Calculated properties

Task: estimate the r2SCAN+rVV10 result for the band of the symmetric Pt-C stretch of CH3 bonded to Pt (one mode per cell) at the reacting site after the step Pt(MeCp)Me3 → Pt(MeCp)Me2* + Me* on clean Ir(111) surface (1.0 nm² cell) (remark: other bonds also changed, which the equation doesn't show; the product may have lower forms).
Answer: mean bond distance of the stretching bonds 2.087 Å and Cartesian interatomic force constant along the bond 8.3 eV/Å²

Q: What does DFT (PBEsol) give for the band of the Si-O stretch of OH bonded to Hf and Si (one mode per cell) at the reacting site after the step Si-O-H* + HfCl4 → Si-O-HfCl3* + HCl (earlier: SiCl4 binds at O-H and loses Cl as HCl, then H2O replaces the grafted group's Cl with OH, releasing HCl (three times)) on hydroxylated (101) face of α-cristobalite SiO2 with 4.9 OH nm⁻² present as single silanols (1.6 nm² cell) (remark: the product may have lower forms)?
A: The mean bond distance of the stretching bonds is 1.683 Å.

Q: What does DFT (PBEsol) give for the band of the antisymmetric Ru-O stretch of O bonded to In and three Ru (2 modes per cell) at the reacting site after the step InMe3 → InMe2* + Me* on (2×2)-O/Ru(0001), 0.25 ML in hcp hollow sites (1.0 nm² cell) (remark: another conformer than in r2SCAN+rVV10; the product may have lower forms)?
A: The mean bond distance of the stretching bonds is 2.068 Å.

Task: estimate the r2SCAN+rVV10 result for the band of the O-H stretch of OH bonded to Ga and In (one mode per cell) at the reacting site before the step O-H* + MoO2Cl2 → O-MoO2Cl* + HCl on amorphous InGaZnO4 with 6.9 OH/nm² (1.2 nm² cell) (remark: one small patch, and a learned potential made the glass).
Answer: mean bond distance of the stretching bonds 0.965 Å and Cartesian interatomic force constant along the bond 48.9 eV/Å²

Task: estimate the rev-vdW-DF2 result for the band of the C-C stretch of CH3 bonded to C (one mode per cell) at the reacting site after the step O-SiMe3* + ZnEt2 → O-ZnEt* + SiMe3Et (earlier: SiMe3(NMe2) binds at O-H and loses NMe2 as HNMe2) on hydroxylated (0001) surface of α-Al2O3 at a bridging OH coverage of 15.3 nm⁻² (1.4 nm² cell) (remark: the product may have lower forms).
Answer: mean bond distance of the stretching bonds 1.537 Å

Task: estimate the DFT (PBEsol) result for the band of the symmetric Mo-Cl stretch of Cl bonded to two Mo (one mode per cell) at the reacting site after the step MoCl5 → MoCl4* + Cl* on clean Mo(110) surface (1.1 nm² cell) (remark: the product may have lower forms).
Answer: mean bond distance of the stretching bonds 2.413 Å

Q: What does DFT (PBEsol) give for the band of the O-H stretch of OH bonded to three Mg (9 modes per cell) at the reacting site before the step O-H* + Hf(NMe2)4 → O-Hf(NMe2)3* + HNMe2 on MgO(111) hydroxylated to 13.1 bridging OH per nm² (0.9 nm² cell)?
A: The mean bond distance of the stretching bonds is 0.963 Å.

Q: What does DFT (PBEsol) give for the band of the Al-O stretch of O bonded to Al and Mo (mixed with the Mo-O stretch of O bonded to Al and Mo; one mode per cell) at the reacting site after the step MoO2Cl2 → MoO2Cl* + Cl* on bare AlN(10-10) (0.9 nm² cell) (remark: the product may have lower forms)?
A: The mean bond distance of the stretching bonds is 1.769 Å.

Task: estimate the rev-vdW-DF2 result for the band of the Hf-O stretch of O bonded to Hf and Mo (mixed with the Hf-O stretch of OH bonded to three Hf; the lower in wavenumber of 2 such; one mode per cell) at the reacting site after the step O-H* + O-MoO2Cl* → (O)2MoO2* + HCl (earlier: MoO2Cl2 binds at O-H and loses Cl as HCl) on HfO2(-111) (monoclinic, hydroxylated, terminal OH 2.3/nm², bridging OH 2.3/nm²) (1.3 nm² cell) (remark: other bonds also changed, which the equation doesn't show; the product may have lower forms).
Answer: mean bond distance of the stretching bonds 2.128 Å

Task: estimate the DFT (PBEsol) result for the band of the antisymmetric N-H stretch of NH2 bonded to Hf (3 modes per cell) at the reacting site after the step N-HfCl(NH2)2* + NH3 → N-Hf(NH2)3* + HCl (earlier: HfCl4 binds at N-H and loses Cl as HCl, then NH3 replaces the grafted group's Cl with NH2, releasing HCl (twice)) on β-Si3N4(0001) surface terminated with 6.0 NH2 and 6.0 NH per nm² (1.5 nm² cell) (remark: the product may have lower forms).
Answer: mean bond distance of the stretching bonds 1.023 Å

Q: What does DFT (PBEsol) give for the band of the La-O stretch of O bonded to La and Mo (mixed with the Mo-O stretch of O bonded to three La and Mo; the higher in wavenumber of 2 such; one mode per cell) at the reacting site after the step MoO2Cl2 → MoO2Cl* + Cl* on bare h-La2O3(0001) (1.2 nm² cell) (remark: the product may have lower forms)?
A: The mean bond distance of the stretching bonds is 2.393 Å.

Q: What does r2SCAN+rVV10 give for the band of the antisymmetric N-C stretch of CH3 bonded to N (mixed with the rock of CH3 bonded to N; the higher in wavenumber of 2 such; 4 modes per cell) at the reacting site after the step Hf(NMe2)4 → Hf(NMe2)3* + NMe2* on clean germanium (100) surface with p(2×2) dimer buckling (1.3 nm² cell) (remark: the product may have lower forms)?
A: The mean bond distance of the stretching bonds is 1.454 Å, the Cartesian interatomic force constant along the bond is 19.6 eV/Å² and the proportion of the band due to the named motion is 77 %.